Calculated properties

Formula & Space group & Case & Method & Remark & Result \\
\hline
TiGeAs & P4/nmm, no. 129 & - & r²SCAN & - & G 84 GPa; Young's modulus (Y) 205 GPa \\
C4A3 & I$\bar{4}$3m, no. 217 & temperature: 300 & Boltzmann equation in PET-MAD, on a structure that the potential relaxed and DFT didn't & - & wave-like tunneling fraction of κ$_L$ at 300 K from the Boltzmann transport equation with a machine learning potential 10.52 %; four-phonon scattering fraction for heat-carrying phonons at 300 K (BTE, MLIP) 6.4 %; MFP below which phonons contribute 50% of κ$_{lat}$ at 300 K (ML potential, BTE) 34.0 nm; κ$_L$ along a at 300 K (MLIP, BTE) 5.19 W m-1 K-1; lattice thermal conductivity κ$_b$ at 300 K from BTE calculations with an ML potential 5.19 W m-1 K-1; κ$_L$,c(300 K) from MLIP + phonon BTE 5.19 W m-1 K-1 \\
ZnIn6As4Se4 & F-43m & (100) surface & r2SCAN+rVV10 & may be polar & surface energy γ 0.8 J/m^2 \\
ScGe2 & Cmcm & spin-orbit: if heavy & r²SCAN & - & 300 K resistivity of 8-nm-wide square nanowires from r2SCAN, corrected for spin-orbit interaction where applicable 24.4 uOhm cm \\
Si$_4$ON$_4$ & Pmc2$_1$, no. 26 & - & r²SCAN & - & magnetic moment per atom 0.0 μB per atom \\
(110) BeGeB$_2$N$_4$ surface & I$\bar{4}$2m, no. 121 & - & r²SCAN & - & surface energy γ 2.2 J/m^2 \\
ScAlF6 & R-3 & - & HSE06 & - & computed bandgap energy 9.4 eV \\
Cu$_{13}$Mg$_3$Co$_4$Pt$_3$Rh$_3$O$_{26}$ & R3, no. 146 & - & r2SCAN+U & - & magnetic moment per atom 0.0 μB per atom \\
Au2Be & I4/mmm & (105) surface & LDA & - & surface energy γ 1.3 J/m^2 \\
HfZr$_3$O$_8$ & P$\bar{4}$3m, no. 215 & - & r²SCAN & - & magnetic moment per atom 0.0 μB per atom \\
Gd4MgRu & F-43m & - & r²SCAN & - & mean atomic volume 28 Å3/atom \\
InGa$_2$N$_3$ & Cmc2$_1$, no. 36 & - & r²SCAN & - & heat of formation -0.4 eV per atom \\